Computed values

TiZn (space group P4/mmm, no. 123) by RPA@r²SCAN -> heat of formation -0.18 eV/atom
HfV$_{2}$N (space group P4/nmm, no. 129) by hybrid DFT (HSE06) -> heat of formation -0.94 eV/atom
Hf$_{4}$BN$_{3}$ (space group Pm-3m, no. 221) by DFT-LDA -> heat of formation -1.82 eV/atom
Ca2CuZn6 (space group P-3m1) by SevenNet-l3i5 (machine-learned potential) -> heat of formation -0.22 eV/atom
VIrO$_{4}$ (space group Cmmm, no. 65) by mBEEF -> heat of formation -1.70 eV/atom
BeO (space group Fm-3m) by MACE-MPA-0 (machine-learned potential) -> heat of formation -2.39 eV/atom; vs measured: BeO (bromellite, P63mc): formation enthalpy -609.4 kJ/mol (298.15 K)
CoTiNi$_{2}$N (space group P4/mmm, no. 123) by MACE-MPA-0 (machine-learned potential) -> heat of formation -0.11 eV/atom
In$_{6}$P$_{3}$SbAs$_{2}$ (space group C2/m, no. 12) by PET-OMat-S (machine-learned potential) -> heat of formation 0.01 eV/atom
BaCaCu$_{4}$Si$_{4}$N$_{2}$ (space group Cmmm, no. 65) by DFT-LDA (remark: doubtful: it includes the strain energy of another functional's geometry) -> heat of formation -0.59 eV/atom
Mo3Ru2Ni (space group P-6m2) by SevenNet-0 (machine-learned potential) -> heat of formation 0.01 eV/atom
CaCu4P2 (space group R-3m) by SOGGA -> heat of formation -0.45 eV/atom
Y$_{2}$S (space group P4/nmm, no. 129) by hybrid DFT (HSE06) (remark: doubtful: it includes the strain energy of another functional's geometry) -> heat of formation -1.49 eV/atom
eta-Ti$_{3}$N$_{2}$ by DFT (PBEsol) -> heat of formation -1.65 eV/atom
BaSrTi$_{2}$N$_{4}$ (space group I-4, no. 82) by PET-OMat-S (machine-learned potential) -> heat of formation -1.29 eV/atom
NaLiZn$_{2}$I$_{6}$ (space group Cm, no. 8) by PET-MAD-S 1.6 (machine-learned potential) -> heat of formation -1.11 eV/atom
BaZr$_{2}$As$_{2}$ (space group I4/mmm, no. 139) by r²SCAN+SOC -> heat of formation -1.10 eV/atom
W2Mo2SSe7 (space group P3m1) by vdW-DF-cx (remark: doubtful: it includes the strain energy of another functional's geometry) -> heat of formation -0.68 eV/atom
TiCu3 (space group Fm-3m) by r²SCAN-L -> heat of formation -0.05 eV/atom
AgAl$_{2}$Te$_{3}$I (space group Cm, no. 8) by r²SCAN+D4 (remark: doubtful: it includes the strain energy of another functional's geometry) -> heat of formation -0.54 eV/atom
Cd5SSe4 (space group I-4m2) by DFT (PBEsol) -> heat of formation -0.58 eV/atom
Pt$_{3}$S$_{2}$O$_{2}$Te$_{2}$ (space group Cm, no. 8) by DFT (r2SCAN) -> heat of formation -0.32 eV/atom
La$_{2}$HfZrN$_{2}$O$_{4}$ (space group C2, no. 5) by rev-vdW-DF2 (remark: doubtful: it includes the strain energy of another functional's geometry) -> heat of formation -3.05 eV/atom
LaAuInGe$_{2}$ (space group I-4m2, no. 119) by MACE-MPA-0 (machine-learned potential) -> heat of formation -0.45 eV/atom
MgCdZn$_{2}$O$_{4}$ (space group R3m, no. 160) by DFT (r2SCAN) -> heat of formation -1.78 eV/atom
LiZnGe (space group F-43m) by DFT (PBEsol) -> heat of formation 0.09 eV/atom
Sn$_{3}$Se$_{4}$TeS (space group Cm, no. 8) by optB88-vdW -> heat of formation -0.31 eV/atom
Sc$_{3}$GeSe$_{2}$ (space group Immm, no. 71) by DFT (PBEsol) -> heat of formation -1.48 eV/atom
CsB$_{3}$S$_{5}$ (space group P1, no. 1) by r²SCAN+SOC -> heat of formation -0.78 eV/atom
ScIn$_{2}$N$_{3}$ (space group P3m1, no. 156) by DFT (PBEsol) -> heat of formation -0.59 eV/atom
Ag$_{2}$Al$_{2}$TeSe$_{3}$ (space group C2, no. 5) by PET-OMAD-S+D3(BJ) (machine-learned potential) -> heat of formation -0.40 eV/atom
Pb$_{7}$SnTe$_{8}$ (space group Fm-3m, no. 225) by hybrid DFT (HSE06) -> heat of formation -0.44 eV/atom
LaScSe$_{2}$ (space group P4/mmm, no. 123) by r²SCAN+rVV10 -> heat of formation -1.91 eV/atom